Computed values

Calculations on an O atom (bonded to 3 In and 1 Zn; 2.26 Å from the defect) at interstitial H (charge +1; as a hydroxyl; nearest metals In at 2.5 Å, In at 2.5 Å, In at 2.6 Å, In at 2.7 Å and In at 3.5 Å) in amorphous indium zinc oxide with an atomic In:Zn ratio of 1:2 with LAK on r²SCAN geometries (remark: such values missed their lab check; a learned potential made the glass; includes a lasting rearrangement of the glass) yield a ¹⁷O quadrupole coupling constant (C_Q) of -2.30 MHz.
With r²SCAN, we obtain for ML SiS (structure type: SnS) (relaxed from a polar start) (remark: not checked against measurements; another form is lower than the polar one) a lattice parameter in the armchair direction of 4.793 Å, a lattice parameter in the zigzag direction of 3.329 Å, a vertical centre-to-centre distance between the highest and lowest atoms of 2.51 Å and a polar displacement of the metal atoms along the armchair direction of 0.881 Å.
With r²SCAN+rVV10 + transition-state theory with a kT/h prefactor, we obtain for silicon dangling bond with two Si neighbors and one O neighbor, near the interface between Si(001) and Al$_2$O$_3$ (0.6 Å into the Si from interface 1, the upper (001) face of Si against Al2O3, total charge 0, reaction: among the atoms of Si-H + HCl, a step that breaks Si-H and O-H and forms Si-Cl, Al-O and H-H) (remark: one path at one site in one model; a more direct path may be much lower; the products have a lower arrangement; not checked against measurements) a log10 of the reverse-reaction rate per second with zero-point vibrational energy correction, 125 °C of 5.0 and a log10 of the reverse-reaction rate per second with zero-point vibrational energy correction, 400 °C of 8.5.
Calculations on the reaction RuOF4* → RuOF3* + F* on Ru(0001) precovered with 5.9 CH3 per nm² (1.02 nm² cell) with harmonic transition-state theory on RPBE//rev-vdW-DF2 (remark: the saddle has no imaginary mode on a rigid slab; any barrier to entering the layer is left out; may be too fast, as any rise to the separated fragments isn't counted) yield a log₁₀ of the reaction probability per gas-surface collision at 300 °C, without blocking by the layer of 0.0.
Calculations on a trivalent carbon defect bonded to three silicon atoms near the interface of SiO$_2$ on the polar faces of 4H-SiC (0.8 Å into the 4H-SiC from interface 2, the C face, (000-1), of 4H-SiC against SiO2, total charge 0, reaction: C• + H2S → C-SH + H) with HISS (remark: one path at one site in one model; the bonds that change differ from those named; the end is hardly a minimum; not checked against measurements) yield an activation energy for the reverse reaction, E$_a$,r of 0.06 eV and an energy of reaction (final minus initial state) of 2.28 eV.
Calculations on a vanadium substitutional in cubic diamond (carbon) (charge -1, spin 1, about Td symmetry, nucleus: C with 4 C at 1.52 to 1.55 Å, 3.92 Å from the atom with the most spin, mean of 12 alike) with HSE06 yield a ¹³C isotropic hyperfine parameter a$_{iso}$ of 0.11 MHz, a b(¹³C) (where A∥ = a + 2b) of 0.32 MHz and an integrated spin magnetization in the atom's Voronoi volume of 0.001 electrons.
Calculations on an H atom (neighbours In at 1.87 Å (which has 5 O); nearest O at 2.53 and 2.64 Å) at an O vacancy with one H 2.6 Å away (charge -1; as H on metal; the missing O was bonded to 4 In; the metals nearest to the vacant site are In at 1.8 Å, In at 2.1 Å, In at 2.3 Å, In at 3.0 Å and In at 3.9 Å) in am-In$_2$O$_3$ with LAK on r²SCAN geometries (remark: such values missed their lab check, which had only other elements; a learned potential made the glass; it may ionize in a larger cell; metals trap two of the electrons, and in HSE06 such forms are almost never as stable as charge +1) yield a C_Q (e²qQ/h) of ²H of 0.040 MHz and an asymmetry parameter η of the electric field gradient tensor of 0.20.
Calculations on the O primary knock-on atom (PKA) in indium gallium zinc oxide (InGaZnO$_4$) (layered, Ga/Zn-ordered structure, axes b < a < c, bonded to 2 Ga and 2 Zn, 182-atom cell at 0 K, kicked along [0.39 -1 -0.17], 62° from pointing at a bonded neighbour, on a line that passes 0.5 Å from the O atom 4.2 Å ahead, one trajectory after a recoil of 14.3 eV) with RPBE on r²SCAN geometries (remark: not checked against measurements; may be off, as a trajectory didn't conserve energy well; may depend on the k-points and the cell's size) yield a max. PE over trajectory frames (perfect lattice taken as zero) of 10.82 eV.
Calculations on an O atom (bonded to 2 Ga and 1 Zn at 1.82 to 1.98 Å) in amorphous gallium zinc oxide with an atomic Ga:Zn ratio of 5:1 (defect-free, quenched sample 7) with r²SCAN (remark: such values missed their lab check; a learned potential made the glass) yield a ¹⁷O quadrupole coupling constant (C_Q) of 5.55 MHz and an asymmetry parameter η of the electric field gradient tensor of 0.23.
With RPBE on r²SCAN geometries, we obtain for Ca diffusion via vacancies in titanium diboride (TiB$_2$) in P6/mmm (on Ti's site, paired with a vacancy of Ti, rich limits set by the pure elements or spontaneous vacancies, ignoring other compounds) (remark: the same calculation in r2SCAN missed its lab check; may not be converged with the cell's size; diffusion in real samples may be far faster) an activation energy of diffusion with equilibrium vacancies, Ti-rich of 10.73 eV and an activation energy of diffusion with equilibrium vacancies, B-rich of 7.62 eV.
With ωB97M-V/SMD//B3LYP-D4, we obtain for Si–Si bond cleavage in the silicon cluster model SiF$_3$-SiF$_3$ by HF in water (3 further explicit waters, etchant at 1 mol/L, an alternative to the lowest path found, associative path) (remark: this method missed its lab check; rough, as a constrained structure stands in for a saddle) a Gibbs free energy barrier at 25 °C (largest rise from the reactants or any preceding minimum) of 65.5 kJ/mol.
Calculations on the Mo$_{Ga}$ defect in beta-gallia (on the Ga site with 6 O neighbours at a mean 2.00 Å, net spin 2 μB at charge +1 and 3 μB at charge 0) with HSE06 (remark: such energies were too low in their lab check) yield an E$_{em}$^vert (e⁻ capture, initial q = +1) of 0.06 eV and an E$_{abs}$ for electron photoemission to the conduction band from q = 0 (vertical) of 2.05 eV.
With binary-encounter-Bethe (BEB) theory on Hartree-Fock orbitals with an ωB97M-V threshold, we obtain for gaseous RuCp2 (name: bis(cyclopentadienyl)ruthenium) (remark: not checked against measurements) a Maxwellian electron-impact ionization rate coefficient at T$_e$ = 2 eV of 1.8e-15 m³/s and a Maxwellian electron-impact ionization rate coefficient at T$_e$ = 3 eV of 9.9e-15 m³/s.
With HSE06, we obtain for Pca21 HfO$_2$ with S replacing 6.25% of the anions (stress-free, Hf32O60S4 cell, single domain, axis 1 the long one and 3 along the polarization as counted from fluorite) (remark: not checked against measurements) a C$_{44}$ of 63 GPa, a C$_{55}$ of 88 GPa and a C$_{66}$ of 125 GPa.
Calculations on interstitial vanadium (V, which isn't a vacancy) in zinc-blende SiGe in F-43m (an ordered alloy, charge +2, spin 3/2, about Td symmetry, nucleus: Ge with 4 Si at 2.40 to 2.46 Å and 1 V at 2.82 Å, 2.82 Å from the atom with the most spin, mean of 6 alike) with HSE06 (remark: the isotropic part lacks core polarization) yield a ⁷³Ge principal hyperfine coupling constant of smallest magnitude of 0.66 MHz, a ⁷³Ge A-tensor principal component (second largest in magnitude) of 1.50 MHz and a principal component of A(⁷³Ge) with the largest absolute value of -2.69 MHz.
Calculations on the etch step (*Ge)(*GeH)2GeF + HF(g) + H2O(g) → (*GeH)2GeF2 + *GeH + H2O(g) (HF breaking the Ge-Ge back bond, with H2O as the proton's relay) on Ge(110), with one H on each top Ge atom (1.36 nm² cell) with HSE06-D3(BJ)//r²SCAN+rVV10 with a ωB97M-V cluster correction (remark: r2SCAN+rVV10 missed its lab check on barriers; a higher saddle may lie on the way; a lower path may exist) yield a ΔE‡ relative to the adsorbed reactants of 1.95 eV, a transition state energy E$_{TS}$ referenced to the free reactants of 1.11 eV and a transition-state energy relative to the adsorbed products of 1.19 eV.